Calculated properties

Crystal	Symmetry	Case	Functional	Remark	Result
porous organosilicate glass (SiCOH) with two methyl groups to three Si (modelled as Si27C18O45H54)	-	one N2 molecule, at one cell's lowest site, centred 2.96 Å from the nearest atom of the undisturbed glass, closest contact N to H 2.82 Å	PBE0-D3(BJ) on r2SCAN+rVV10 geometries	not checked against measurements; the glass is a bond-switching model	solution energy (relative to the free gas, negative if bound) -0.20 eV
TiAlN2	I41/amd	Mn on Ti's site, an ordered alloy	optB86b-vdW on r2SCAN geometries	not checked against measurements	heat of solution of manganese (references: bulk Mn and bulk Ti) 3.05 eV
Ti2AlC	P63/mmc	B at a vacancy trap on the Al sublattice, B coordination: 4 Al + 4 Ti, incl. E_f(V_Al) vs. elemental Al, B source: B2H6, H2 released	r2SCAN+rVV10 on rescaled r2SCAN geometries	not checked against measurements	dissolution energy neglecting zero-point vibrations 2.42 eV; heat of solution with the ZPE correction calculated in r2SCAN 2.02 eV
cobalt disilicide	Fm-3m	Mn(Co) center, chemical-potential range limited by precipitation of the pure elements or by vacancies forming spontaneously, without other compounds as competing phases	optB86b-vdW on r2SCAN geometries	not checked against measurements	heat of solution of bulk manganese at the Co-rich limit 1.38 eV; heat of solution of bulk manganese at the Si-rich limit 0.04 eV
isolated Zn atom dissolved in low-density a-SiO2	-	total charge +2, EF halfway between the band edges, sample mean over cells with the metal at each cell's lowest-energy site	DD-PBE0 on r2SCAN geometries	not checked against measurements; the glass is a bond-switching model	E_sol (ref. free Zn atom) 0.24 eV
amorphous SiO2 structure of typical density obtained via bond-switching moves	-	one Ne atom, lowest-energy interstitial site of one cell, centre 3.04 Å from the nearest pristine host atom, shortest contact with the host Ne···O 3.05 Å	r2SCAN on r2SCAN+rVV10 geometries	not checked against measurements; the glass is a bond-switching model	solution energy (relative to the free gas, negative if bound) -0.07 eV
WN	Pm-3m	interstitial Ru	RPBE on r2SCAN geometries	not checked against measurements	impurity formation energy of Ru with μ_Ru = E_bulk(Ru) 1.94 eV
Rh atom inserted into amorphous Cu50Zr50	-	seeded in the largest open-volume sites and relaxed, site-averaged	r2SCAN	not checked against measurements; a learned potential made the glass	solution energy with bulk rhodium as the reference state -1.19 eV
tantalum(IV) carbide	Fm-3m	Zn(Ta) center	optB86b-vdW on r2SCAN geometries	not checked against measurements	heat of solution of zinc (references: bulk Zn and bulk Ta) 3.66 eV
titanium disilicide	Fddd	F at a vacancy trap on the Si sublattice, 2 Ti and 1 Si around F, counting Si vacancy formation relative to pure Si, F supplied by HF with loss of H2	r2SCAN+rVV10 on rescaled r2SCAN geometries	not checked against measurements	dissolution energy neglecting zero-point vibrations 2.11 eV; heat of solution with the ZPE correction calculated in r2SCAN 2.04 eV
trinickel aluminide	Pm-3m	Cl at a vacancy trap on the Al sublattice, Cl uptake from HCl with H2 evolution, at a site bordered by 12 Ni, counting the cost of creating the vacancy by moving one Al to its elemental phase	RPBE on rescaled r2SCAN geometries	not checked against measurements; run without spin, though r2SCAN would give the crystal moments	dissolution energy neglecting zero-point vibrations 5.12 eV; heat of solution with the ZPE correction calculated in r2SCAN 5.10 eV
Ta2AlC	P63/mmc	W on Al's site	optB86b-vdW on r2SCAN geometries	not checked against measurements	heat of solution of tungsten (references: bulk W and bulk Al) 1.47 eV
OSG (SiCOH) with a Si-CH2-Si to Si-O-Si ratio of 1:3 (Si32C16O48H32 cell)	-	one H2 molecule, site of lowest insertion energy in one supercell, nearest atom of the unperturbed glass 2.77 Å from its center, tightest contact H–H 2.72 Å	r2SCAN+rVV10	not checked against measurements; the glass is a bond-switching model	solution energy (relative to the free gas, negative if bound) -0.12 eV; zero-point correction to the dissolution energy 0.05 eV
tantalum(III) nitride	P-6m2	Ni(Ta) center	optB86b-vdW on r2SCAN geometries	not checked against measurements	heat of solution of nickel (references: bulk Ni and bulk Ta) 3.42 eV
amorphous Si36N22C28H54 (SiCN:H, [H] = 39 at.%)	-	one NO molecule, lowest-energy interstitial site of one cell, centre 2.8 Å from the nearest pristine host atom, shortest contact with the host N···H 2.51 Å	PBE0-D3(BJ) on r2SCAN+rVV10 geometries	not checked against measurements; the glass is a bond-switching model; the search can miss sites where the gas takes an electron or reacts	solution energy (relative to the free gas, negative if bound) -0.29 eV
amorphous carbon-doped silicon oxide (SiCOH) with a methyl/Si molar ratio of one third (represented by Si30C10O55H30)	-	one CH4 molecule, site of lowest insertion energy in one supercell, nearest atom of the unperturbed glass 3.07 Å from its center, tightest contact H–H 2.87 Å	PBE0-D3(BJ) on r2SCAN+rVV10 geometries	not checked against measurements; the glass is a bond-switching model	solution energy (relative to the free gas, negative if bound) -0.35 eV
a-SiO2 with OH:Si = 1:6 (Si36O75H6 cell)	-	one H2O molecule, lowest-energy interstitial site of one cell, centre 1.99 Å from the nearest pristine host atom, shortest contact with the host O···H 1.74 Å	r2SCAN on r2SCAN+rVV10 geometries	not checked against measurements; the glass is a bond-switching model	solution energy (relative to the free gas, negative if bound) -0.60 eV
ZrB2	P6/mmm	Ni on Zr's site, rich limits set by the pure elements or spontaneous vacancies, ignoring other compounds	optB86b-vdW on r2SCAN geometries	not checked against measurements; may not be converged with the cell's size	heat of solution of bulk nickel at the Zr-rich limit 4.60 eV; heat of solution of bulk nickel at the B-rich limit 1.44 eV
platinum	Fm-3m	O–vacancy complex, O coordinated by 3 Pt, vacancy formation energy included, O from H2O releasing H2	RPBE on rescaled r2SCAN geometries	not checked against measurements; run without spin, though r2SCAN would give the crystal moments	dissolution energy neglecting zero-point vibrations 3.72 eV; heat of solution with the ZPE correction calculated in r2SCAN 3.51 eV
added zinc atom in amorphous SiOₓ at x = 1.5	-	total charge +1, EF halfway between the band edges, sample mean over cells with the metal at each cell's lowest-energy site	r2SCAN+rVV10 on r2SCAN geometries	not checked against measurements; the glass is a bond-switching model	solution energy with bulk zinc as the reference state 2.74 eV; E_sol (ref. free Zn atom) 1.05 eV
interstitial Ca atom in amorphous hydrogenated silicon nitride, a-SiN:H, containing 20 at.% H	-	in the 0 charge state, mean over the most stable site of each cell	r2SCAN	not checked against measurements; the glass is a bond-switching model; the guest binds to a flaw of the glass in some cells	solution energy with bulk calcium as the reference state -2.38 eV; E_sol (ref. free Ca atom) -4.48 eV
TiAl3	I4/mmm	interstitial O, most stable site, O next to 3 Al and 2 Ti, O taken from H2O with release of H2	r2SCAN	not checked against measurements	dissolution energy neglecting zero-point vibrations 0.23 eV; dissolution energy including zero-point vibrational energy -0.01 eV
interstitial Ru in amorphous SiBCN containing 8% H	-	total charge +4, EF halfway between the band edges, sample mean over cells with the metal at each cell's lowest-energy site	HSE06 on r2SCAN geometries	not checked against measurements; the glass is a bond-switching model; the guest binds to a flaw of the glass in some cells; the glass settled further in some cells; charge or spin leaves the guest in some cells; this method may prefer other sites	E_sol (ref. free Ru atom) 0.01 eV
interstitial La solute atom in hydrogenated amorphous silicon carbonitride SiCN:H (39% H)	-	in the 0 charge state, mean over the most stable site of each cell	r2SCAN	not checked against measurements; the glass is a bond-switching model	solution energy with bulk lanthanum as the reference state -0.25 eV; E_sol (ref. free La atom) -4.18 eV
Ru	P63/mmc	interstitial P, most stable site, P next to 6 Ru, P taken from P2 gas	PBEsol on rescaled r2SCAN geometries	not checked against measurements; the small cell strains the interstitial, raising its energy	dissolution energy neglecting zero-point vibrations 2.36 eV; heat of solution with the ZPE correction calculated in r2SCAN 2.42 eV
MoSi2	I4/mmm	interstitial Sn	PBEsol on r2SCAN geometries	not checked against measurements; may not be converged with the cell's size; a lower, disordered structure isn't counted; it pushes an atom of Si off its site	impurity formation energy of Sn with μ_Sn = E_bulk(Sn) 7.32 eV
vitreous Si2N2O	-	one H2O molecule, lowest-energy interstitial site of one cell, centre 2.35 Å from the nearest pristine host atom, shortest contact with the host H···O 1.79 Å	r2SCAN on r2SCAN+rVV10 geometries	not checked against measurements; a learned potential made the glass; for the intact gas, which may also react with the glass	solution energy (relative to the free gas, negative if bound) -0.18 eV
nickel monosilicide	Pnma	P at a vacancy trap on the Si sublattice, P coordination: 6 Ni + 2 Si, incl. E_f of the Si vacancy, μ_P from P2(g), μ_Si from elemental Si	RPBE on rescaled r2SCAN geometries	not checked against measurements	dissolution energy neglecting zero-point vibrations -0.41 eV; heat of solution with the ZPE correction calculated in r2SCAN -0.38 eV
an extra Bi atom in amorphous SiO2	-	charge +2, Fermi level at mid-gap, mean over cells' lowest sites	HSE06 on r2SCAN geometries	not checked against measurements; a learned potential made the glass	E_sol (ref. free Bi atom) 1.60 eV
isolated Cu atom dissolved in low-density a-SiO2	-	total charge -1, EF halfway between the band edges, sample mean over cells with the metal at each cell's lowest-energy site	DD-PBE0 on r2SCAN geometries	not checked against measurements; the glass is a bond-switching model	E_sol (ref. free Cu atom) 2.57 eV
Al3Sc	Pm-3m	Mo on Sc's site, rich limits set by the pure elements or spontaneous vacancies, ignoring other compounds	RPBE on r2SCAN geometries	not checked against measurements	heat of solution of bulk molybdenum at the Al-rich limit -0.20 eV; heat of solution of bulk molybdenum at the Sc-rich limit 1.54 eV
vitreous Si4O5N2	-	one CH4 molecule, lowest-energy interstitial site of one cell, centre 2.84 Å from the nearest pristine host atom, shortest contact with the host H···O 2.54 Å	r2SCAN on r2SCAN+rVV10 geometries	not checked against measurements; a learned potential made the glass	solution energy (relative to the free gas, negative if bound) 0.22 eV